First-principles data

[r2SCAN] V3Ru3Pt2 (Pmmm): absorptive part ε2 of the interband dielectric function averaged from 800 to 2500 nm = 56
[r²SCAN+rVV10] La4GeAsI2 (P2/m): density of states at the Fermi level = 0.49 per eV per atom
[r2SCAN] SrRuIrP2 (I-4m2): plasma frequency = 3.57 eV, rms electron group velocity at EF = 5.55 ×10⁵ m/s, interconnect figure of merit ρλ = 23.0 ×10⁻¹⁶ Ω m², lowest Drude plasma frequency = 2.12 eV, largest intraband plasma frequency = 4.11 eV, ρλ along the most favorable axis = 17.9 ×10⁻¹⁶ Ω m²
[r²SCAN+rVV10] SrMgAsBr (R-3m): CBM effective mass = 0.42 m_0
[r²SCAN+rVV10] AlCl3 (C2/m): C44 = 5.5 GPa, C55 = 5.6 GPa, C66 = 28.8 GPa, C15 = 1.2 GPa, C25 = -1.6 GPa, C35 = -0.3 GPa
[HSE06] LiCeZr2N4 (Cmcm): computed bandgap energy = 0.00 eV
[r²SCAN+rVV10] BaSn2Te3 (Pmc21): n(Ba 5p) per atom summed over filled states = 6.0, mean energy of the filled barium 5p states measured from the valence band edge = -13.53 eV, n(Sn 5s) per atom summed over filled states = 1.9, mean energy of the filled tin 5s states measured from the valence band edge = -6.11 eV, n(Sn 5p) per atom summed over filled states = 2.0, n(Te 5s) per atom summed over filled states = 1.8
[r2SCAN] CsLiNpO3 (Cmcm): closest Li–O contact distance = 1.91 Å, closest Np–O contact distance = 2.26 Å, closest Cs–O contact distance = 3.23 Å